DFT results

TM predicts that intermetallic MnPd2Au in #225 has a net magnetic moment of 1.15 μB/atom.
mBJ gives rubidium hexafluoroiridate(V) in #166 a net magnetic moment of 0.25 μB/atom.
PBEsol predicts that intermetallic CoIr2In3 in #164 has a net magnetic moment of 0.14 μB/atom.
LDA predicts that HgMnSeTe in #156 has a net magnetic moment of 1.23 μB/atom.
mTASK predicts that PbCuPt2O6 (lead copper platinum oxide) in #65 (fixed PbPdPt2O6 cell) has a net magnetic moment of 0.00 μB/atom.
PBEsol gives CrPt2Sn in Fm-3m (remark: not the ground state) a net magnetic moment of 0.90 μB/atom.
r2SCAN predicts that MoRu6Co3 in P3m1 (+3% biaxial strain in the (10-10) plane) (remark: doubtful: the cells may differ in a second way, such as a distortion that only some of them made, so their differences needn't come from the stated change) has a net magnetic moment of 0.59 μB/atom.
WC predicts that intermetallic FeIr4Mg3 in #123 has a net magnetic moment of 0.39 μB/atom.